Q: What does PBE0-D3(BJ)/SMD//B3LYP-D4 give for the aqueous cleavage of the Si-O bond of Si(CH3)3-OSi(OH)3 (a cluster model of a silylated oxide or low-k film) by two HF (3 further explicit waters, etchant at 1 mol/L, its parts already together, direct path with no adduct) (remark: this method missed its lab check)?
A: The Gibbs energy of the reactant complex relative to the separated reactants (25 °C) is 25.1 kJ/mol, the Gibbs energy of the transition state relative to the separated reactants (Si-F forms, Si-O breaks and 5 H transfers, 25 °C) is 96.7 kJ/mol and the Gibbs energy of the product complex relative to the separated reactants (25 °C) is 13.4 kJ/mol.

Task: estimate the ωB97M-V/C-PCM//B3LYP-D4 result for the Si-H cleavage reaction between the OH⁻ anion and SiGe in aqueous media (cluster model: Si(GeH3)(SiH3)2-H) (3 further explicit waters, etchant at 1 mol/L, associative path) (remark: this method missed its lab check).
Answer: Gibbs energy of the reactant complex relative to the separated reactants (25 °C) 41.8 kJ/mol, Gibbs energy of the first transition state relative to the separated reactants (Si-O forms, 25 °C) 44.4 kJ/mol, Gibbs energy of the intermediate relative to the separated reactants (adduct, 25 °C) 11.5 kJ/mol, Gibbs energy of the second transition state relative to the separated reactants (Si-H breaks and H transfer, 25 °C) 70.1 kJ/mol and Gibbs energy of the product complex relative to the separated reactants (25 °C) -55.0 kJ/mol